At the DFT-r2SCAN level, Al on Si's site in WSi2 (I4/mmm) (remark: not checked against measurements) shows a formation energy relative to that of Al's most stable site (extreme W-rich limit, where a native defect costs no energy) of 0.00 eV, a formation energy relative to that of Al's most stable site (extreme Si-rich limit, where a native defect costs no energy) of 0.84 eV and a formation energy relative to that of Al's most stable site (chemical potentials midway between their two extremes) of 0.00 eV. According to DFT-r2SCAN, Al on Ti's site in TiSi2 (Fddd) (with a the shortest axis and c the longest) (remark: not checked against measurements) has a formation energy relative to that of Al's most stable site (extreme Ti-rich limit, where a native defect costs no energy) of 3.55 eV, a formation energy relative to that of Al's most stable site (extreme Si-rich limit, where a native defect costs no energy) of 0.00 eV and a formation energy relative to that of Al's most stable site (chemical potentials midway between their two extremes) of 0.81 eV.